First-principles data

Crystal	Space group	Case	Functional	Remark	Smallest-magnitude principal component of A(²⁷Al) [MHz]	Intermediate-magnitude principal value of the ²⁷Al hyperfine tensor [MHz]	Principal ²⁷Al hyperfine coupling of largest magnitude [MHz]
wurtzite AlN	P63mc	B on Al's site next to Li on Al's site, charge 0, spin 1, about C1 symmetry, nucleus: Al with 4 N at 1.87 to 1.96 Å, 1.96 Å from the atom with the most spin	HSE06	the isotropic part lacks core polarization	-11.6	-12.7	-13.0